Relaxed structures from a DFT study of interstitial Ga at the perfect screw dislocation in Si (Fd-3m)

They can include metastable forms and reference structures, such as a clean host or a free molecule. Learned potentials proposed many of the starting structures, and made any amorphous part.

The defect in the dipole's cell (GaSi576, charge +3), relaxed in r2SCAN:
577
Lattice="20.3435 -18.8596 1.9249 19.8426 18.8596 -1.9245 0 0 15.3992" pbc="T T T"
Si 28.889 9.818 -0.965
Si 13.283 8.961 -0.69
Si 26.656 9.075 -0.736
Si 13.274 6.605 -0.623
Si 15.501 9.769 -0.554
Si 24.41 13.014 -0.587
Si 17.76 5.873 -0.463
Si 24.436 5.934 -0.536
Si 19.976 6.681 -0.454
Si 19.972 9.039 -0.499
Si 22.192 9.845 -0.544
Si 15.503 12.129 -0.522
Si 22.19 12.206 -0.492
Si 17.721 12.931 -0.45
Si 17.784 3.518 -0.317
Si 17.701 15.288 -0.316
Si 19.91 16.106 -0.299
Si 15.726 0.359 -0.023
Si 22.296 0.417 -0.042
Si 39.056 0.386 0.01
Si 19.853 18.459 -0.046
Si 13.561 -0.453 0.05
Si 5.597 0.446 0.077
Si 24.654 -3.488 0.408
Si 13.496 -2.812 0.363
Si 5.485 2.791 0.36
Si 34.51 3.462 0.377
Si 26.889 -2.69 0.544
Si 32.28 2.633 0.476
Si 11.311 -3.701 0.644
Si 7.715 3.515 0.611
Si 11.303 -6.02 0.716
Si 7.707 5.889 0.708
Si 29.142 -6.659 0.85
Si 30.018 6.662 0.83
Si 29.143 -9.027 0.928
Si 30.017 9.025 0.911
Si 9.05 -6.683 1.037
Si 9.925 9.017 0.974
Si 9.922 6.653 1.055
Si 31.348 -5.874 1.19
Si 27.764 3.608 1.206
Si 27.779 5.955 1.157
Si 12.159 9.762 1.189
Si 25.541 9.857 1.227
Si 31.334 -3.481 1.295
Si 14.406 5.837 1.342
Si 25.542 12.221 1.291
Si 6.763 -2.659 1.371
Si 12.197 2.676 1.351
Si 16.626 6.64 1.438
Si 23.318 6.708 1.4
Si 16.624 8.998 1.384
Si 23.315 9.068 1.364
Si 18.844 9.802 1.424
Si 14.379 12.913 1.389
Si 4.547 -3.482 1.492
Si 33.576 -2.799 1.529
Ga 29.2 0.267 1.549
Si 25.563 2.799 1.528
Si 14.417 3.479 1.494
Si 21.099 5.905 1.477
Si 18.84 12.16 1.467
Si 21.056 12.968 1.453
Si 10.279 -0.549 1.603
Si 18.91 2.734 1.638
Si 21.121 3.547 1.615
Si 21.032 15.324 1.597
Si 33.421 -0.458 1.794
Si 23.392 -0.377 1.927
Si 2.197 0.421 1.901
Si 12.397 0.353 1.885
Si 18.977 0.383 1.912
Si 35.665 0.359 1.904
Si 25.581 0.453 1.882
Si 16.772 -0.434 1.958
Si 6.678 -0.335 2.023
Si 19.158 -16.12 2.182
Si 21.368 -15.303 2.202
Si 21.283 -3.533 2.218
Si 16.825 -2.788 2.193
Si 21.349 -12.945 2.338
Si 19.089 -6.697 2.345
Si 14.612 -3.59 2.293
Si 23.499 -2.722 2.273
Si 35.644 2.702 2.258
Si 4.36 3.579 2.285
Si 16.876 -12.224 2.373
Si 23.567 -12.141 2.414
Si 16.872 -9.862 2.427
Si 23.568 -9.781 2.448
Si 19.095 -9.057 2.388
Si 14.626 -5.946 2.424
Si 21.308 -5.891 2.359
Si 14.649 -13.03 2.458
Si 25.793 -6.614 2.526
Si 10.149 -2.771 2.51
Si 12.411 -9.094 2.619
Si 25.788 -8.973 2.588
Si 12.41 -6.744 2.629
Si 28.045 -3.465 2.62
Si 31.161 3.46 2.553
Si 28.03 -5.845 2.719
Si 8.809 2.871 2.656
Si 31.143 5.836 2.685
Si 8.708 0.566 2.931
Si 28.891 9.826 2.89
Si 7.932 -5.864 3.027
Si 11.055 5.847 3.044
Si 32.507 -6.743 3.102
Si 7.942 -3.495 3.15
Si 28.907 2.884 3.124
Si 26.662 6.708 3.13
Si 26.661 9.07 3.123
Si 11.055 3.482 3.186
Si 13.28 6.626 3.227
Si 13.28 8.986 3.156
Si 30.247 -2.744 3.293
Si 24.437 5.934 3.321
Si 19.968 9.033 3.347
Si 15.502 9.775 3.293
Si 22.188 9.839 3.302
Si 15.501 12.133 3.322
Si 24.405 13.004 3.251
Si 34.709 -3.589 3.447
Si 17.752 5.866 3.383
Si 19.97 6.674 3.392
Si 22.186 12.199 3.353
Si 17.718 12.937 3.397
Si 36.922 -2.787 3.546
Si 3.396 -2.714 3.47
Si 15.557 2.694 3.473
Si 17.772 3.508 3.526
Si 24.449 3.578 3.458
Si 17.701 15.294 3.531
Si 22.239 2.768 3.56
Si 19.909 16.109 3.551
Si 28.687 0.615 3.749
Si 3.247 -0.373 3.814
Si 36.864 -0.432 3.773
Si 15.597 0.352 3.834
Si 22.297 0.417 3.83
Si 39.074 0.385 3.824
Si 19.841 18.461 3.816
Si 13.371 -0.46 3.931
Si 20.103 -0.403 3.855
Si 26.607 -0.382 3.904
Si 5.408 0.441 3.891
Si 32.489 0.364 3.885
Si 22.494 -16.088 4.102
Si 18.022 -15.348 4.134
Si 17.947 -3.57 4.131
Si 20.158 -2.756 4.114
Si 13.482 -2.804 4.211
Si 5.472 2.8 4.21
Si 34.525 3.487 4.249
Si 18.002 -12.989 4.279
Si 24.687 -12.925 4.34
Si 20.223 -12.182 4.271
Si 20.217 -9.822 4.315
Si 15.749 -6.729 4.336
Si 22.431 -6.661 4.31
Si 17.969 -5.927 4.265
Si 24.622 -3.501 4.269
Si 13.535 -12.253 4.433
Si 15.752 -9.089 4.368
Si 22.439 -9.02 4.36
Si 24.653 -5.86 4.413
Si 26.844 -2.709 4.425
Si 32.305 2.682 4.396
Si 26.909 -12.145 4.513
Si 13.532 -9.895 4.499
Si 26.911 -9.79 4.526
Si 11.25 -3.527 4.457
Si 30.465 -0.619 4.474
Si 7.655 3.687 4.497
Si 11.261 -5.902 4.552
Si 7.668 6.006 4.573
Si 29.153 -6.685 4.702
Si 30.015 6.648 4.683
Si 29.14 -9.044 4.772
Si 9.931 9.021 4.825
Si 30.016 9.014 4.756
Si 9.046 -6.668 4.894
Si 9.919 6.664 4.899
Si 31.41 -6.041 5.027
Si 27.784 5.925 5.035
Si 31.429 -3.725 5.121
Si 27.777 3.563 5.147
Si 12.167 9.75 5.065
Si 25.528 9.871 5.069
Si 25.528 12.228 5.139
Si 6.771 -2.691 5.19
Si 12.206 2.647 5.227
Si 14.404 5.826 5.189
Si 23.309 6.712 5.249
Si 16.624 8.995 5.231
Si 23.309 9.071 5.213
Si 14.392 12.902 5.248
Si 4.551 -3.497 5.329
Si 14.424 3.464 5.346
Si 21.092 5.908 5.325
Si 16.624 6.635 5.286
Si 18.844 9.803 5.271
Si 18.843 12.163 5.312
Si 21.061 12.973 5.3
Si 33.607 -2.813 5.387
Si 8.687 0.535 5.45
Si 25.556 2.785 5.395
Si 21.042 15.332 5.442
Si 18.9 2.736 5.483
Si 21.11 3.551 5.463
Si 33.684 -0.452 5.701
Si 6.57 -0.368 5.727
Si 18.967 0.383 5.733
Si 16.775 -0.435 5.758
Si 23.369 -0.379 5.812
Si 2.2 0.419 5.793
Si 25.552 0.442 5.789
Si 35.847 0.359 5.769
Si 12.291 0.323 5.877
Si 19.161 -16.124 6.022
Si 21.372 -15.313 6.045
Si 16.818 -2.787 6.032
Si 14.607 -3.594 6.137
Si 21.275 -3.535 6.076
Si 23.485 -2.723 6.138
Si 35.682 2.7 6.106
Si 4.356 3.577 6.139
Si 21.351 -12.955 6.185
Si 16.882 -12.214 6.228
Si 19.095 -9.054 6.241
Si 19.086 -6.695 6.2
Si 21.304 -5.892 6.214
Si 14.661 -13.017 6.324
Si 23.57 -12.154 6.263
Si 16.874 -9.855 6.28
Si 23.563 -9.797 6.297
Si 14.626 -5.951 6.264
Si 12.404 -9.092 6.442
Si 25.79 -9.02 6.432
Si 12.402 -6.733 6.43
Si 25.785 -6.659 6.372
Si 8.816 2.756 6.364
Si 31.128 3.474 6.429
Si 28.018 -3.531 6.453
Si 10.158 -2.881 6.502
Si 31.136 5.846 6.548
Si 28.015 -5.892 6.566
Si 28.887 9.82 6.733
Si 10.258 -0.576 6.781
Si 7.914 -5.859 6.883
Si 30.462 -0.668 6.888
Si 11.038 5.84 6.888
Si 32.524 -6.764 6.999
Si 7.911 -3.494 7.027
Si 30.277 -2.973 6.996
Si 28.919 2.741 7.046
Si 11.023 3.474 7.009
Si 26.637 6.749 6.958
Si 13.288 8.949 7.011
Si 26.648 9.095 6.959
Si 13.277 6.597 7.076
Si 15.505 9.762 7.145
Si 24.406 13.02 7.106
Si 17.755 5.875 7.234
Si 24.426 5.94 7.168
Si 19.972 6.684 7.242
Si 19.968 9.042 7.198
Si 22.188 9.849 7.152
Si 15.511 12.12 7.176
Si 22.186 12.209 7.206
Si 17.726 12.927 7.249
Si 34.73 -3.603 7.301
Si 3.413 -2.712 7.311
Si 15.571 2.704 7.332
Si 24.434 3.584 7.309
Si 36.937 -2.791 7.405
Si 22.223 2.772 7.408
Si 17.779 3.52 7.38
Si 17.712 15.284 7.384
Si 19.918 16.104 7.401
Si 32.478 0.316 7.623
Si 13.56 -0.452 7.746
Si 3.373 -0.369 7.671
Si 20.044 -0.403 7.708
Si 26.659 -0.386 7.748
Si 36.915 -0.44 7.669
Si 15.724 0.362 7.671
Si 22.234 0.42 7.682
Si 39.09 0.388 7.696
Si 19.866 18.458 7.652
Si 5.595 0.445 7.774
Si 22.489 -16.087 7.959
Si 18.045 -15.339 7.982
Si 17.932 -3.566 7.98
Si 20.142 -2.755 7.964
Si 28.784 0.523 7.996
Si 18.014 -12.983 8.127
Si 20.231 -12.178 8.118
Si 17.959 -5.924 8.115
Si 24.634 -3.51 8.111
Si 13.496 -2.811 8.062
Si 5.484 2.79 8.059
Si 34.536 3.472 8.086
Si 24.688 -12.927 8.199
Si 20.222 -9.821 8.163
Si 15.748 -9.084 8.219
Si 22.442 -9.02 8.208
Si 15.739 -6.725 8.188
Si 22.435 -6.663 8.158
Si 32.319 2.648 8.207
Si 13.525 -12.233 8.286
Si 13.52 -9.867 8.348
Si 24.657 -5.867 8.255
Si 11.311 -3.7 8.342
Si 26.855 -2.71 8.264
Si 7.714 3.511 8.311
Si 26.903 -12.131 8.411
Si 26.908 -9.783 8.404
Si 11.302 -6.019 8.415
Si 7.707 5.884 8.409
Si 30.014 6.677 8.532
Si 29.145 -9.05 8.628
Si 29.155 -6.691 8.553
Si 30.018 9.036 8.61
Si 9.05 -6.681 8.735
Si 9.928 9.005 8.678
Si 9.923 6.645 8.757
Si 31.391 -5.982 8.891
Si 27.752 3.682 8.91
Si 27.763 6.008 8.85
Si 12.169 9.73 8.902
Si 25.53 9.88 8.919
Si 31.407 -3.636 8.981
Si 14.405 5.839 9.048
Si 25.536 12.238 8.986
Si 6.761 -2.658 9.069
Si 12.196 2.677 9.052
Si 16.626 6.64 9.139
Si 23.306 6.719 9.098
Si 16.624 8.997 9.087
Si 23.31 9.078 9.063
Si 18.843 9.803 9.126
Si 14.391 12.894 9.094
Si 4.543 -3.477 9.189
Si 33.612 -2.823 9.229
Si 25.567 2.797 9.227
Si 14.417 3.481 9.197
Si 21.09 5.912 9.176
Si 18.84 12.16 9.171
Si 21.055 12.969 9.155
Si 10.279 -0.547 9.301
Si 18.9 2.738 9.338
Si 21.107 3.555 9.315
Si 21.031 15.325 9.302
Si 33.594 -0.471 9.509
Si 23.336 -0.379 9.634
Si 2.206 0.42 9.601
Si 12.398 0.354 9.584
Si 18.952 0.386 9.62
Si 25.506 0.44 9.578
Si 35.783 0.357 9.603
Si 16.755 -0.432 9.661
Si 6.673 -0.334 9.723
Si 19.168 -16.119 9.878
Si 21.374 -15.302 9.9
Si 21.274 -3.537 9.918
Si 16.821 -2.786 9.894
Si 21.35 -12.945 10.037
Si 19.086 -6.697 10.045
Si 14.609 -3.588 9.993
Si 23.484 -2.722 9.971
Si 35.679 2.702 9.955
Si 4.361 3.579 9.986
Si 16.885 -12.218 10.075
Si 23.567 -12.144 10.113
Si 16.875 -9.858 10.127
Si 23.566 -9.786 10.147
Si 19.096 -9.056 10.088
Si 14.626 -5.944 10.124
Si 21.304 -5.893 10.059
Si 14.663 -13.024 10.162
Si 25.793 -6.629 10.222
Si 10.149 -2.769 10.209
Si 31.166 3.499 10.233
Si 12.412 -9.088 10.319
Si 25.786 -8.984 10.286
Si 12.41 -6.739 10.328
Si 28.047 -3.505 10.289
Si 28.031 -5.871 10.411
Si 8.808 2.87 10.358
Si 31.156 5.863 10.381
Si 28.815 0.568 10.501
Si 8.706 0.565 10.631
Si 28.889 9.84 10.586
Si 7.93 -5.858 10.725
Si 28.92 2.882 10.744
Si 11.055 5.846 10.749
Si 32.529 -6.788 10.821
Si 7.942 -3.49 10.848
Si 26.638 6.765 10.806
Si 26.65 9.11 10.814
Si 30.286 -2.847 10.865
Si 11.055 3.481 10.889
Si 13.28 6.624 10.939
Si 13.279 8.985 10.877
Si 24.43 5.946 11.014
Si 19.967 9.036 11.05
Si 15.504 9.772 11
Si 22.187 9.842 11.005
Si 15.502 12.129 11.034
Si 24.405 13.005 10.956
Si 34.729 -3.61 11.148
Si 24.439 3.588 11.14
Si 17.75 5.868 11.087
Si 19.968 6.677 11.095
Si 22.186 12.201 11.056
Si 17.718 12.936 11.105
Si 36.936 -2.794 11.25
Si 3.395 -2.715 11.173
Si 15.556 2.696 11.177
Si 17.77 3.51 11.23
Si 17.698 15.293 11.243
Si 22.231 2.776 11.254
Si 19.906 16.108 11.259
Si 26.788 -0.335 11.446
Si 3.244 -0.374 11.52
Si 36.915 -0.439 11.49
Si 15.592 0.354 11.541
Si 22.264 0.425 11.528
Si 32.587 0.368 11.494
Si 39.107 0.385 11.536
Si 19.84 18.459 11.537
Si 30.499 -0.614 11.61
Si 13.368 -0.458 11.635
Si 20.082 -0.401 11.559
Si 5.406 0.442 11.595
Si 22.497 -16.089 11.803
Si 18.045 -15.341 11.834
Si 17.946 -3.567 11.832
Si 20.157 -2.754 11.815
Si 24.645 -3.482 11.949
Si 13.482 -2.802 11.912
Si 5.471 2.801 11.912
Si 34.544 3.493 11.935
Si 18.014 -12.983 11.979
Si 24.688 -12.926 12.041
Si 20.232 -12.175 11.971
Si 20.224 -9.815 12.015
Si 15.752 -6.722 12.036
Si 22.441 -6.651 12.006
Si 17.971 -5.923 11.965
Si 32.329 2.684 12.046
Si 13.545 -12.235 12.129
Si 15.758 -9.08 12.067
Si 22.445 -9.012 12.059
Si 24.665 -5.846 12.104
Si 26.867 -2.664 12.07
Si 26.909 -12.146 12.213
Si 13.539 -9.882 12.198
Si 26.911 -9.792 12.226
Si 11.251 -3.522 12.157
Si 7.655 3.689 12.199
Si 11.262 -5.895 12.251
Si 7.668 6.008 12.274
Si 29.152 -6.691 12.398
Si 30.02 6.675 12.366
Si 29.141 -9.048 12.473
Si 9.928 9.028 12.529
Si 30.019 9.033 12.451
Si 9.046 -6.658 12.592
Si 9.919 6.669 12.602
Si 31.408 -6.04 12.717
Si 27.765 3.641 12.701
Si 27.777 5.979 12.677
Si 31.418 -3.724 12.782
Si 12.156 9.778 12.776
Si 25.529 9.872 12.778
Si 25.529 12.228 12.846
Si 6.771 -2.69 12.891
Si 12.206 2.646 12.93
Si 14.405 5.824 12.896
Si 23.31 6.713 12.949
Si 16.625 8.995 12.937
Si 23.31 9.071 12.915
Si 4.551 -3.497 13.033
Si 21.093 5.909 13.027
Si 16.625 6.635 12.991
Si 18.845 9.803 12.976
Si 18.844 12.162 13.018
Si 14.381 12.912 12.952
Si 21.062 12.973 13.004
Si 33.601 -2.824 13.067
Si 25.575 2.812 13.062
Si 14.424 3.463 13.052
Si 21.042 15.331 13.147
Si 8.687 0.535 13.151
Si 18.902 2.737 13.185
Si 21.112 3.552 13.163
Si 25.629 0.458 13.345
Si 33.69 -0.462 13.361
Si 6.57 -0.368 13.429
Si 18.967 0.384 13.443
Si 16.776 -0.434 13.464
Si 23.421 -0.366 13.454
Si 2.2 0.418 13.505
Si 35.849 0.358 13.459
Si 12.29 0.323 13.582
Si 19.171 -16.123 13.727
Si 21.379 -15.31 13.749
Si 16.82 -2.785 13.735
Si 14.609 -3.59 13.838
Si 21.292 -3.524 13.77
Si 23.51 -2.708 13.82
Si 35.678 2.698 13.801
Si 4.357 3.58 13.842
Si 21.356 -12.952 13.886
Si 16.89 -12.207 13.926
Si 19.102 -9.047 13.94
Si 19.095 -6.688 13.899
Si 21.315 -5.882 13.911
Si 14.67 -13.009 14.018
Si 23.573 -12.149 13.964
Si 16.88 -9.848 13.979
Si 23.567 -9.791 13.996
Si 14.629 -5.945 13.964
Si 30.455 -0.634 14.024
Si 12.409 -9.08 14.139
Si 25.793 -9.011 14.13
Si 12.404 -6.724 14.129
Si 25.789 -6.649 14.064
Si 28.01 -3.508 14.102
Si 8.817 2.757 14.064
Si 31.161 3.51 14.074
Si 10.159 -2.881 14.202
Si 31.145 5.873 14.229
Si 28.013 -5.872 14.252
Si 10.258 -0.576 14.484
Si 7.915 -5.859 14.585
Si 30.246 -2.88 14.605
Si 28.899 2.928 14.586
Si 11.038 5.843 14.588
Si 32.5 -6.722 14.715
Si 7.912 -3.494 14.728
Si 28.696 0.629 14.747
Si 11.023 3.477 14.71
Si 26.654 6.722 14.655
Si 34.704 -3.592 15.002
Si 3.414 -2.714 15.016
Si 15.575 2.701 15.033
Si 24.448 3.577 14.991
Si 36.915 -2.785 15.11
Si 22.238 2.769 15.102
Si 32.368 0.314 15.194
Si 3.376 -0.371 15.378
Si 20.086 -0.4 15.4
Si 26.655 -0.373 15.369
Si 36.865 -0.435 15.388
Si 22.491 -16.086 15.664
Si 18.043 -15.338 15.683
Si 17.943 -3.561 15.679
Si 20.156 -2.752 15.661
Si 18.015 -12.982 15.827
Si 20.233 -12.175 15.818
Si 17.965 -5.919 15.814
Si 24.69 -12.922 15.9
Si 20.226 -9.816 15.863
Si 15.754 -9.077 15.918
Si 22.447 -9.012 15.907
Si 15.745 -6.719 15.887
Si 22.444 -6.651 15.857
Si 13.534 -12.218 15.977
Si 13.525 -9.856 16.044
Si 24.669 -5.851 15.951
Si 26.904 -12.122 16.111
Si 26.909 -9.771 16.103
